Simulation summary

Calculations on GeSi2 (P-3m1, #164) (+2.4% biaxial strain in the (0001) plane) with GW (G₀W₀@PBE) yield a calculated minimum direct band gap of 1.155 eV. With HSE06@PBE, we obtain for MgZnGeO4 (I212121, #24) (+2.4% uniaxial strain along [010], other dimensions held) a calculated minimum direct band gap of 4.143 eV.